DFT results

## CNP2V4 (P-3m1), point defect S_{N}, 1 in 4
DFT-r2SCAN results
N(E) within ~0.4 eV of E_F: 0.538 states/eV per atom